HSE06 on r2SCAN geometries gives an O atom (bonded to 1 Ga and 2 Zn at 1.83 to 1.90 Å) in low-density a-InGaZnO4 (ρ = 5.53 g/cm³) (defect-free, melt-quenched sample 4) (remark: such values missed their lab check; a learned potential made the glass) a ¹⁷O quadrupolar coupling constant C_Q of 5.57 MHz.